Cs2MoOF5 in I4mm, -1.2% equibiaxial strain in (001)
functional: PBEsol0
net magnetization: 0.11 μB per atom

PdAg7 in Fm-3m
functional: r2SCAN
calculated density: 10.57 g cm⁻³
mean nearest-neighbour distance: 2.881 Å
lattice parameter a: 8.149 Å
mean distance between the silver site and the 12 closest atoms: 2.881 Å